Simulation summary

compound & symmetry & case & method & remark & result \\
\hline
HfO2 & Pca2_1 & H-Al pair (H_i–Al_Hf), charge +1, spin 1/2, about C1 symmetry, nucleus: O with 3 Hf at 2.08 to 2.20 Å and 1 O at 2.29 Å, 2.29 Å from the atom with the most spin & r²SCAN on HSE06 geometries & a lower, rearranged state exists; the electron may be partly the host's own; in a test radical the isotropic part was over 25% off the all-electron value & a_iso(¹⁷O) -64.6 MHz; ¹⁷O anisotropic hfi parameter (A∥ − a)/2 -53.7 MHz \\
α-Al2O3 & R-3c & C on Al's site next to Zn on Al's site, charge +1, spin 1/2, about C1 symmetry, nucleus: O with 3 Al at 1.77 to 1.87 Å, 2.58 Å from the atom with the most spin & r²SCAN on HSE06 geometries & in a test radical the isotropic part was over 25% off the all-electron value & a_iso(¹⁷O) -13.4 MHz; ¹⁷O anisotropic hfi parameter (A∥ − a)/2 -9.52 MHz \\
m-ZrO2 & - & Si-N pair (Si_Zr–N_O), charge +2, spin 1/2, on the O site with 3 Zr at a mean 2.09 Å, about C1 symmetry, nucleus: O with 1 N at 1.36 Å and 2 Zr at 2.08 to 2.20 Å, 1.36 Å from the atom with the most spin & HSE06 hybrid DFT & - & a_iso(¹⁷O) -18.9 MHz; ¹⁷O anisotropic hfi parameter (A∥ − a)/2 -31.8 MHz; ¹⁷O CQ -10.7 MHz; quadrupole asymmetry parameter 0.16; atomic spin population (Voronoi partitioning) 0.175 electrons; s contribution to the site's PAW-sphere spin magnetisation 0.003 electrons \\
monoclinic Ga2O3 & - & Ge-Ca pair (Ge_Ga–Ca_Ga), charge +1, spin 1/2, on the Ga site with 4 O at a mean 1.84 Å and the Ga site with 6 O at a mean 2.00 Å, about C1 symmetry, nucleus: O with 3 Ga at 1.84 to 1.96 Å, 2.81 Å from the atom with the most spin & PBEsol on HSE06 geometries & - & a_iso(¹⁷O) -10.1 MHz; ¹⁷O anisotropic hfi parameter (A∥ − a)/2 -16.4 MHz; ¹⁷O CQ 3.34 MHz; atomic spin population (Voronoi partitioning) 0.104 electrons \\